Within DFT-r2SCAN, Hf6FeGe2 (space group P-62m) is found to have a nearest-neighbour Hf–Fe distance of 2.58 Å and a nearest-neighbour Hf–Ge distance of 2.83 Å.
PdPtCu14 (space group Amm2) was studied in DFT-r2SCAN, where its dNN(Cu–Cu) equals 2.50 Å, its nearest-neighbour Pd–Cu distance equals 2.55 Å and its nearest-neighbour Pt–Cu distance equals 2.55 Å.